Computed values

NaLi3Cr3F12 in Pnnn by r2SCAN+U (remark: the magnetic order is undecided) -> net magnetic moment μ 0.5 Bohr magnetons per atom
MnMo2N3 in #194 by DFT (r2SCAN) -> net magnetic moment μ 0.0 Bohr magnetons per atom
Rb4MnSe3 in #9 by DFT (PBE) -> ΔHf -0.9 eV/atom
rhombohedral PrAlO3 by hybrid DFT (HSE06) (remark: 4f levels left out) -> calculated band gap 5.6 eV
S4I in #4 by r2SCAN+D4 -> volume 32 Å³ per atom
HfIr3 in #194 by DFT (PBE) -> net magnetic moment μ 0.0 Bohr magnetons per atom
BaBe(OH)4 in #108 by r2SCAN+rVV10 -> ΔHf -1.9 eV/atom
face-centered cubic I by DFT (PBE) -> ΔHf 0.5 eV/atom
Ba3Ir2O9 in #166 by r2SCAN+rVV10 -> ΔHf -2.0 eV/atom
KCuAlF6 in #99 by the learned potential PET-MAD, at its own relaxed structure and not DFT's -> volume after relaxation with a machine learning potential 13.17 Å³ per atom, MLIP formation energy (MLIP-relaxed structures) -2.981 eV/atom, energy relative to competing phases from a machine-learning potential at its own optimized geometries 44 meV atom⁻¹
Cu3(SeO3)2Cl2 in C2/m by r2SCAN+rVV10 -> net magnetic moment μ 0.0 Bohr magnetons per atom
AlVO3 in #161 by r2SCAN+rVV10 -> ΔHf -3.0 eV/atom
CsMnCrSe2 in I-4m2 by DFT (r2SCAN) -> net magnetic moment μ 0.0 Bohr magnetons per atom
TlMn3O6 in C2/m by r2SCAN+U -> ΔHf -1.7 eV/atom
ZnAlPSe in #26 by hybrid DFT (HSE06) -> calculated band gap 3.2 eV
NaFe4S4 in #1 by r2SCAN+rVV10 -> largest atom-resolved magnetic moment 3.07 Bohr magnetons, spontaneous magnetization 0.00 T, ferromagnetic stabilization energy relative to the lowest competing magnetic order -151 meV per magnetic atom